DFT results

## Hf2SSe2Te [No. 156], sheared by +1.12% between the [11-20] and [0001] axes
PBE+D3(BJ) results
E_strain: 0.134 meV atom⁻¹
tangential stress: 0.157 GPa